| crystal | space group | system | functional | remark | specific surface energy [J/m²] |
|---|---|---|---|---|---|
| tetragonal IrFeCaP<sub>2</sub> | I-4m2, tetragonal | (100) surface plane, 7.8 Å thick film | DFT-PBEsol | doubtful: the cells may differ in a second way, such as a distortion that only some of them made, so their differences needn't come from the stated change | 1.6 |